DFT results

La2CoMnO6 (lanthanum cobalt manganite) in #14, at 300 K
functional: r2SCAN+U
lattice thermal conductivity: 4.5 W/(m K)
isotopically pure lattice thermal conductivity: 4.5 W/(m K)
lattice thermal conductivity in 100 nm grains: 3.1 W/(m K)
lattice thermal diffusivity: 1.6 mm²/s
isochoric heat capacity: 2.82 MJ/(m³ K)
heat capacity weighted anharmonic linewidth percent of frequency: 2.3

Ba2ScAlSe5 in #36, at 300 K
functional: r2SCAN+rVV10
lattice thermal conductivity: 2.0 W/(m K)
isotopically pure lattice thermal conductivity: 2.0 W/(m K)
lattice thermal conductivity in 100 nm grains: 1.4 W/(m K)
lattice thermal diffusivity: 1.4 mm²/s
isochoric heat capacity: 1.41 MJ/(m³ K)
heat capacity weighted anharmonic linewidth percent of frequency: 1.6

Ba2HOAt in #12, at 600 K
functional: r2SCAN+rVV10
lattice thermal conductivity: 0.72 W/(m K)
isotopically pure lattice thermal conductivity: 0.72 W/(m K)
lattice thermal conductivity in 100 nm grains: 0.65 W/(m K)
lattice thermal diffusivity: 0.54 mm²/s
isochoric heat capacity: 1.34 MJ/(m³ K)
heat capacity weighted anharmonic linewidth percent of frequency: 6.1

DySBr in #59, at 300 K
functional: r2SCAN+rVV10
lattice thermal conductivity (a): 5.1 W/(m K)
lattice thermal conductivity (b): 4.5 W/(m K)
lattice thermal conductivity (c): 0.55 W/(m K)

ScAlSe3 in #62, at 600 K
functional: r2SCAN+rVV10
lattice thermal conductivity (a): 2.0 W/(m K)
lattice thermal conductivity (b): 6.7 W/(m K)
lattice thermal conductivity (c): 2.0 W/(m K)

YCuS2 in #156, at 300 K
functional: r2SCAN meta-GGA
lattice thermal conductivity: 3.2 W/(m K)
isotopically pure lattice thermal conductivity: 3.2 W/(m K)
lattice thermal conductivity in 100 nm grains: 2.0 W/(m K)
lattice thermal diffusivity: 1.7 mm²/s
isochoric heat capacity: 1.89 MJ/(m³ K)
heat capacity weighted anharmonic linewidth percent of frequency: 3.7

ordered BaTe0.2Se0.8 in #71, at 600 K
functional: r2SCAN+rVV10
lattice thermal conductivity (a): 2.5 W/(m K)
lattice thermal conductivity (b): 2.5 W/(m K)
lattice thermal conductivity (c): 2.0 W/(m K)

Sm2ReO5 in #85, at 300 K
functional: r2SCAN meta-GGA
lattice thermal conductivity (a): 3.8 W/(m K)
lattice thermal conductivity (b): 3.8 W/(m K)
lattice thermal conductivity (c): 4.5 W/(m K)

BaSiP2 in C2/c, at 300 K
functional: r2SCAN+rVV10
lattice thermal conductivity: 1.1 W/(m K)
isotopically pure lattice thermal conductivity: 1.1 W/(m K)
lattice thermal conductivity in 100 nm grains: 0.91 W/(m K)
lattice thermal diffusivity: 0.74 mm²/s
isochoric heat capacity: 1.47 MJ/(m³ K)
heat capacity weighted anharmonic linewidth percent of frequency: 3.6

SrAl2TeO6 in C2/c, at 600 K
functional: r2SCAN meta-GGA
lattice thermal conductivity: 3.0 W/(m K)
isotopically pure lattice thermal conductivity: 3.0 W/(m K)
lattice thermal conductivity in 100 nm grains: 2.4 W/(m K)
lattice thermal diffusivity: 1.1 mm²/s
isochoric heat capacity: 2.70 MJ/(m³ K)
heat capacity weighted anharmonic linewidth percent of frequency: 3.6

Sr3Fe2O4Cl2 in #139, at 300 K
functional: r2SCAN+U
lattice thermal conductivity (a): 4.5 W/(m K)
lattice thermal conductivity (b): 4.5 W/(m K)
lattice thermal conductivity (c): 1.2 W/(m K)

SrAl2Te4 in #97, at 300 K
functional: r2SCAN+rVV10
lattice thermal conductivity (a): 1.1 W/(m K)
lattice thermal conductivity (b): 1.1 W/(m K)
lattice thermal conductivity (c): 3.0 W/(m K)

CoCr2SeS3 in Imm2, at 600 K
functional: r2SCAN meta-GGA
lattice thermal conductivity: 8.1 W/(m K)
isotopically pure lattice thermal conductivity: 8.1 W/(m K)
lattice thermal conductivity in 100 nm grains: 4.3 W/(m K)
lattice thermal diffusivity: 3.6 mm²/s
isochoric heat capacity: 2.23 MJ/(m³ K)
heat capacity weighted anharmonic linewidth percent of frequency: 1.3

BiPdSbO6 in #163, at 300 K
functional: r2SCAN meta-GGA
lattice thermal conductivity (a): 7.8 W/(m K)
lattice thermal conductivity (b): 7.8 W/(m K)
lattice thermal conductivity (c): 5.6 W/(m K)

ordered Hg0.5Zn0.5Se in #115, at 300 K
functional: r2SCAN+rVV10
lattice thermal conductivity (a): 1.7 W/(m K)
lattice thermal conductivity (b): 1.7 W/(m K)
lattice thermal conductivity (c): 0.90 W/(m K)

Tl2GeO3 in #36, at 300 K
functional: r2SCAN+rVV10
lattice thermal conductivity: 1.2 W/(m K)
isotopically pure lattice thermal conductivity: 1.2 W/(m K)
lattice thermal conductivity in 100 nm grains: 0.93 W/(m K)
lattice thermal diffusivity: 0.60 mm²/s
isochoric heat capacity: 1.93 MJ/(m³ K)
heat capacity weighted anharmonic linewidth percent of frequency: 5.6

PdPtF6 in #14, at 300 K
functional: r2SCAN meta-GGA
lattice thermal conductivity (a): 6.9 W/(m K)
lattice thermal conductivity (b): 7.9 W/(m K)
lattice thermal conductivity (c): 7.1 W/(m K)

olivine-type CaYbInS4, at 600 K
functional: r2SCAN+rVV10
lattice thermal conductivity: 1.7 W/(m K)
isotopically pure lattice thermal conductivity: 1.7 W/(m K)
lattice thermal conductivity in 100 nm grains: 1.2 W/(m K)
lattice thermal diffusivity: 1.1 mm²/s
isochoric heat capacity: 1.60 MJ/(m³ K)
heat capacity weighted anharmonic linewidth percent of frequency: 3.7

BaRu2O6 in #162, at 300 K
functional: r2SCAN meta-GGA
lattice thermal conductivity: 6.2 W/(m K)
isotopically pure lattice thermal conductivity: 6.3 W/(m K)
lattice thermal conductivity in 100 nm grains: 5.0 W/(m K)
lattice thermal diffusivity: 2.9 mm²/s
isochoric heat capacity: 2.13 MJ/(m³ K)
heat capacity weighted anharmonic linewidth percent of frequency: 1.3

Ag2CdSiSeS3 in #8, at 300 K
functional: r2SCAN meta-GGA
lattice thermal conductivity: 0.53 W/(m K)
isotopically pure lattice thermal conductivity: 0.54 W/(m K)
lattice thermal conductivity in 100 nm grains: 0.45 W/(m K)
lattice thermal diffusivity: 0.33 mm²/s
isochoric heat capacity: 1.63 MJ/(m³ K)
heat capacity weighted anharmonic linewidth percent of frequency: 6.6

Gd3WO6Cl3 in #176, at 600 K
functional: r2SCAN meta-GGA
lattice thermal conductivity (a): 0.96 W/(m K)
lattice thermal conductivity (b): 0.96 W/(m K)
lattice thermal conductivity (c): 2.1 W/(m K)

SrNb4O6 in #123, at 600 K
functional: r2SCAN meta-GGA
remark: metallic, and in good metals electrons carry most of the heat; by r2SCAN, their part is 19 W/(m K) at 300 K; the lattice part leaves out scattering by electrons, so may be too high
lattice thermal conductivity (a): 3.8 W/(m K)
lattice thermal conductivity (b): 3.8 W/(m K)
lattice thermal conductivity (c): 1.0 W/(m K)

BaMg(SO4)2 in #148, at 300 K
functional: r2SCAN meta-GGA
lattice thermal conductivity (a): 3.0 W/(m K)
lattice thermal conductivity (b): 3.0 W/(m K)
lattice thermal conductivity (c): 1.8 W/(m K)

Ca3Ni3PdO8 in #166, at 600 K
functional: r2SCAN+U
lattice thermal conductivity (a): 4.5 W/(m K)
lattice thermal conductivity (b): 4.5 W/(m K)
lattice thermal conductivity (c): 4.8 W/(m K)

LuInO3 in #185, at 300 K
functional: r2SCAN meta-GGA
lattice thermal conductivity: 9.4 W/(m K)
isotopically pure lattice thermal conductivity: 9.4 W/(m K)
lattice thermal conductivity in 100 nm grains: 4.8 W/(m K)
lattice thermal diffusivity: 3.8 mm²/s
isochoric heat capacity: 2.46 MJ/(m³ K)
heat capacity weighted anharmonic linewidth percent of frequency: 2.1

NaSmS2 in #166, at 300 K
functional: r2SCAN meta-GGA
lattice thermal conductivity (a): 4.5 W/(m K)
lattice thermal conductivity (b): 4.5 W/(m K)
lattice thermal conductivity (c): 1.9 W/(m K)

ScSb3Te6 in #166, at 300 K
functional: r2SCAN+rVV10
lattice thermal conductivity: 1.5 W/(m K)
isotopically pure lattice thermal conductivity: 1.5 W/(m K)
lattice thermal conductivity in 100 nm grains: 1.0 W/(m K)
lattice thermal diffusivity: 1.2 mm²/s
isochoric heat capacity: 1.25 MJ/(m³ K)
heat capacity weighted anharmonic linewidth percent of frequency: 2.6

hexagonal gadolinium oxide, at 600 K
functional: r2SCAN meta-GGA
lattice thermal conductivity: 2.5 W/(m K)
isotopically pure lattice thermal conductivity: 2.5 W/(m K)
lattice thermal conductivity in 100 nm grains: 2.2 W/(m K)
lattice thermal diffusivity: 0.92 mm²/s
isochoric heat capacity: 2.78 MJ/(m³ K)
heat capacity weighted anharmonic linewidth percent of frequency: 7.4

ReBr3 in R-3m, at 300 K
functional: r2SCAN+rVV10
lattice thermal conductivity (a): 0.69 W/(m K)
lattice thermal conductivity (b): 0.69 W/(m K)
lattice thermal conductivity (c): 0.44 W/(m K)

Nb5Si3 (pentaniobium trisilicide) in #140, at 600 K
functional: r2SCAN meta-GGA
remark: metallic, and in good metals electrons carry most of the heat; by r2SCAN, their part is 29 W/(m K) at 300 K; the lattice part leaves out scattering by electrons, so may be too high
lattice thermal conductivity (a): 14 W/(m K)
lattice thermal conductivity (b): 14 W/(m K)
lattice thermal conductivity (c): 13 W/(m K)

Y2Cu(SO4)2(TeO3)2 in #2, at 300 K
functional: r2SCAN meta-GGA
lattice thermal conductivity: 2.4 W/(m K)
isotopically pure lattice thermal conductivity: 2.4 W/(m K)
lattice thermal conductivity in 100 nm grains: 1.9 W/(m K)
lattice thermal diffusivity: 1.1 mm²/s
isochoric heat capacity: 2.20 MJ/(m³ K)
heat capacity weighted anharmonic linewidth percent of frequency: 2.4

Ca2GaNbO6 in P21/c, at 300 K
functional: r2SCAN meta-GGA
lattice thermal conductivity: 5.7 W/(m K)
isotopically pure lattice thermal conductivity: 5.7 W/(m K)
lattice thermal conductivity in 100 nm grains: 4.3 W/(m K)
lattice thermal diffusivity: 2.0 mm²/s
isochoric heat capacity: 2.83 MJ/(m³ K)
heat capacity weighted anharmonic linewidth percent of frequency: 2.3